Simulation summary

| compound | symmetry | system | functional | remark | energy of formation [eV/atom] | experimental value |
|---|---|---|---|---|---|---|
| HfSi3O8 | C222 | - | DFT-PBEsol | - | -2.84 | - |
| In3GaP3Sb | Pmm2 | - | DFT-PBEsol | - | -0.16 | - |
| RuMnO4 | Cmmm | - | DFT-PBE | doubtful | -1.36 | - |
| Pb2SnHfO6 | P4/mmm | - | MACE-MPA-0 (machine-learned potential) | - | -2.11 | - |
| Sr2HfSnO6 | I4/m | - | revPBE | doubtful: it includes the strain energy of another functional's geometry | -2.60 | - |
| SmPtGa3 | I-4m2 | - | SevenNet-l3i5 (machine-learned potential) | not the ground state | -0.72 | - |
| rutile tin dioxide | P42/mnm | TiO2 (rutile) type input geometry | DFT-PBEsol | - | -1.82 | formation enthalpy = -581 kJ/mol, or -2.01 eV/atom (tetragonal, 293 K) |
| In6AlPAs6 | Cm | - | DFT-PBEsol | - | -0.23 | - |
| Pb2ZrTaO6 | P4/mmm | - | MACE-MPA-0 (machine-learned potential) | - | -2.39 | - |
| SnSiO4 | P2 | - | revTPSS | doubtful: it includes the strain energy of another functional's geometry | -2.05 | - |
| SrCaHf2O6 | P4/mmm | - | DFT-PBE | - | -3.29 | - |
| HfVN2 | P-6m2 | - | DFT-PBEsol | doubtful: it includes the strain energy of another functional's geometry | -1.64 | - |
| HfW3Si3Ge | Pm | - | DFT-PBEsol | doubtful: it includes the strain energy of another functional's geometry | -0.17 | - |
| GeZr2O6 | C2 | - | DFT-PBEsol | doubtful: it includes the strain energy of another functional's geometry | -2.70 | - |
| NiTaNbMo3 | Cmm2 | - | DFT (LDA) | - | -0.02 | - |
| Ta3Sn | P63/mmc | - | DFT-PBE | doubtful: it includes the strain energy of another functional's geometry | 0.11 | - |
| Ni2ZrTiO6 | R3 | - | PW91 | doubtful: it includes the strain energy of another functional's geometry | -2.18 | - |
| MgAl2S2Se2 | I41md | - | DFT-PBE | doubtful: it includes the strain energy of another functional's geometry | -1.10 | - |
| MgCd2Zn2S5 | C2/m | - | DFT-PBE | - | -0.65 | - |
| HfTa3Si4 | Pmmn | - | optB88-vdW | doubtful: it includes the strain energy of another functional's geometry | -0.20 | - |
| HfVCSi | R3m | - | revTPSS | - | -0.59 | - |
| ZrMoS4 | Cm | - | r2SCAN+D3(BJ) | - | -1.23 | - |
| cadmium fluoride | P42/mnm | - | r2SCAN+rVV10 | doubtful: it includes the strain energy of another functional's geometry | -2.45 | CdF2 (Fm-3m): formation enthalpy = -700.9 kJ/mol |
| WVSe2Te2 | P-6m2 | - | DFT (LDA) | doubtful: it includes the strain energy of another functional's geometry | -0.38 | - |